polar orthorhombic (Pca21) HfO2 with Lu on 6.25% of the cation sites and compensating vacancies on 1.56% of the O sites ((001) film at 0% biaxial strain, one quasi-random Hf30Lu2O63 cell) was studied in r2SCAN+rVV10, where its mean Born dynamical charge of Lu equals 3.84 e, its mean Born dynamical charge of Hf equals 5.17 e and its mean Born dynamical charge of O equals -2.58 e.

Lu-doped m-Hf₀.₅Zr₀.₅O₂ (P21/c), 6.25 cat% Lu, with 1.56% compensating O vacancies (epitaxially strained to the (001) plane of the polar phase at 0% biaxial strain, in its own lowest-energy orientation, single Hf₁₅Zr₁₅Lu₂O₆₃ SQS) was studied in r2SCAN+rVV10, where its mean Born dynamical charge of Lu equals 3.78 e, its mean Born dynamical charge of Hf equals 5.14 e, its mean Born dynamical charge of Zr equals 5.23 e and its mean Born dynamical charge of O equals -2.59 e.